First-principles data

Calculations on one F atom on free-standing graphene with a divacancy whose 4 rim atoms each carry one H with transition-state theory on rev-vdW-DF2 on r2SCAN+rVV10 geometries (remark: not checked against measurements; the highest hop lies on one face, not in the crossing; rough, by a factor of ten or more; no tunnelling) yield a decimal logarithm of the 25 °C crossing rate in s⁻¹ over the through-sheet barrier from the as-landed state of -15.2 and a decimal logarithm of the 400 °C crossing rate in s⁻¹ over the through-sheet barrier from the as-landed state of 0.7.